Computed values

According to WC, CoMgIn3 [Pm-3m] (remark: doubtful: it includes the strain energy of another functional's geometry) has an energy of mixing from CoIn4 and CoMg4 in the Pm-3m structure of -41.20 meV/atom.
At the r2SCAN level, a substitutional germanium impurity at the silicon site (site 3 of 9) in trigonal ordered Sn$_{0.25}$Si$_{0.75}$ [P3m1, no. 156] (1 out of 27) shows a density of states within about 0.4 eV of the Fermi level of 0.098 states/eV per atom.
At the rev-vdW-DF2 level, a neutral missing selenium atom (site 3 of 8) in triclinic PtSn$_{2}$TiSe$_{8}$ [P1, no. 1] (24-atom simulation cell) shows a density of states within about 0.4 eV of the Fermi level of 0.300 states/eV per atom.
According to MS0, a substitutional niobium impurity at the vanadium site (next to 4 Al, 1 Mn and 9 V) in tetragonal AlMnV$_{4}$ [P4/mmm, no. 123] (1 out of 16) has a density of states within about 0.4 eV of the Fermi level of 1.037 states/eV per atom.